First-principles data

[r²SCAN molecular dynamics] WS2, W PKA, 2H polytype (6 S neighbours), 150-atom box at 0 K on the r2SCAN+rVV10 lattice, knock-on velocity parallel to [-1 0.5 0.5 0.29], 24° from head-on at a bonded neighbour, clearing the S atom 2.2 Å ahead by 1.0 Å, single 20.6 eV knock-on run: distance of the struck atom from its site (at 10.19 fs) = 0.46 Å, distance of the struck atom from its site (at 12.81 fs) = 0.57 Å, distance of the struck atom from its site (at 18.51 fs) = 0.79 Å, distance of the struck atom from its site (at 28.21 fs) = 1.10 Å, distance of the struck atom from its site (at 41.76 fs) = 1.46 Å, distance of the struck atom from its site (at 64.7 fs) = 1.99 Å